We ran HSE06-D3(BJ)//r²SCAN+rVV10 with a CCSD(T) cluster correction on the etch step (*O)Si(OH)3 + HF(g) → *OH + SiF(OH)3(g) (HF breaking the last Si-O back bond; once the site has reacted with 2 H2O) on OH-terminated SiO$_2$(101) (α-cristobalite, single silanols, 4.9 OH nm⁻²) (lateral cell size: 1.63 nm²) (remark: not checked against measurements) and found that its E$_{ads}$ of the reactant (negative if bound) is -0.69 eV, its ΣE(isolated products) − ΣE(isolated reactants) is 0.40 eV, its energy of the adsorbed products relative to the separated reactants is -0.79 eV and its energy required to desorb the volatile reaction product is 1.18 eV.